{"compound": "interstitial carbon just below the silicon-terminated (111) surface of C54-phase TiSi₂", "system": "axes a < b < c, 1.5 C atoms/nm², most stable site up to 2.15 Å deep", "method": "rev-vdW-DF2", "remark": "the clean surface is partly reconstructed; a host atom moved far off its site", "C height above the topmost atoms of the clean surface [Å]": -0.68, "shortest d(C–Si) [Å]": 1.82, "shortest d(C–Ti) [Å]": 2.03, "Bader charge on C [e]": -1.74}
{"compound": "one C atom filling a single Si vacancy 5.4 Å beneath the Sc-terminated (010) facet of ScSi", "system": "axes c < a < b", "method": "rev-vdW-DF2", "remark": "run without spin, though it may be magnetic", "C height above the topmost atoms of the clean surface [Å]": -5.69, "C displacement from the ideal lattice site [Å]": 0.30, "shortest d(C–Si) [Å]": 2.10, "Bader charge on C [e]": -2.04, "Δr_max (host atoms) [Å]": 0.18}
{"compound": "one carbon atom incorporated in MnP-type RhSi at the silicon lattice site 1.4 Å below the (011) surface terminated by silicon", "system": "b < a < c setting, C relaxes off-site", "method": "rev-vdW-DF2", "C height above the topmost atoms of the clean surface [Å]": -0.52, "C displacement from the ideal lattice site [Å]": 0.88, "shortest d(C–Rh) [Å]": 2.03, "shortest d(C–Si) [Å]": 2.12, "Bader charge on C [e]": -0.73, "Δr_max (host atoms) [Å]": 0.24}
{"compound": "C in place of one Si atom 0.5 Å below the Si-terminated tetragonal WSi2(112) surface", "system": "C relaxes off the site", "method": "rev-vdW-DF2", "C height above the topmost atoms of the clean surface [Å]": -1.13, "C displacement from the ideal lattice site [Å]": 0.91, "shortest d(C–Si) [Å]": 1.92, "shortest d(C–W) [Å]": 2.10, "Bader charge on C [e]": -1.45, "Δr_max (host atoms) [Å]": 0.31}
{"compound": "C in place of one Ru atom 2.2 Å below the Ru/Si-terminated CsCl-type RuSi(110) surface", "system": "C relaxes off the site", "method": "rev-vdW-DF2", "remark": "metastable, as the impurity lies lower away from the site", "C height above the topmost atoms of the clean surface [Å]": -3.14, "C displacement from the ideal lattice site [Å]": 2.07, "shortest d(C–Si) [Å]": 1.79, "shortest d(C–Ru) [Å]": 2.12, "Bader charge on C [e]": -1.80, "Δr_max (host atoms) [Å]": 0.39}
{"compound": "single C dopant replacing a host atom 3.8 Å under the Ir(100) surface", "system": "C does not stay on-site when relaxed", "method": "rev-vdW-DF2", "remark": "the real surface reconstructs, unlike this one", "C height above the topmost atoms of the clean surface [Å]": -3.73, "C displacement from the ideal lattice site [Å]": 1.89, "shortest d(C–Ir) [Å]": 2.02, "Bader charge on C [e]": -0.51, "Δr_max (host atoms) [Å]": 0.12}
{"compound": "single C dopant replacing a host atom 3.1 Å under the W(100) surface", "system": "C does not stay on-site when relaxed", "method": "rev-vdW-DF2", "C height above the topmost atoms of the clean surface [Å]": -4.31, "C displacement from the ideal lattice site [Å]": 1.23, "shortest d(C–W) [Å]": 2.13, "Bader charge on C [e]": -1.30, "Δr_max (host atoms) [Å]": 0.20}
{"compound": "C_Si defect in the topmost plane of the Si-terminated (011) surface of IrSi", "system": "lattice constants ordered b < a < c", "method": "rev-vdW-DF2", "C height above the topmost atoms of the clean surface [Å]": -0.28, "C displacement from the ideal lattice site [Å]": 0.52, "shortest d(C–Ir) [Å]": 2.03, "Bader charge on C [e]": -0.49, "Δr_max (host atoms) [Å]": 0.72}